| crystal | symmetry | functional | ΔHf [eV per atom] |
|---|---|---|---|
| rhombohedral GaInS₂ | R-3m | HSE06 | -0.47 |